First-principles data

Task: estimate the r2SCAN result for the 30° partial dislocation of Shockley type in ZnTe (F-43m) (Burgers vector 1/6⟨112⟩, line along ⟨110⟩, glide plane (111), core structure: glide set, unreconstructed, dipole array with cores 20 Å apart) (remark: not checked against measurements).
Answer: minimum Zn-Te bond length in the Te core 2.56 Å and maximum Zn–Te bond length at the Te core 2.81 Å